First-principles data

crystal; system; functional; remark; standard electrode potential vs SHE [V]
aqueous half-reaction [Fe(C10H12N2O8)(H2O)]⁻ + e⁻ ⇌ [Fe(C10H12N2O8)]²⁻ + H2O; ligand, in any protonation state: ethylenediaminetetraacetate; r2SCAN-D4/SMD//B3LYP-D4 with 12 explicit outer waters; the method's mean absolute error on like measurements is 0.30 V; -0.46
the aqueous half-reaction [WOF(OH)2(H2O)2] + e⁻ ⇌ [WF(OH)4(H2O)]⁻; -; ωB97M-V/SMD//B3LYP-D4 with no outer waters and a literature proton hydration energy; "this method missed its lab check; the method's mean absolute error on like measurements is 0.49 V"; -1.15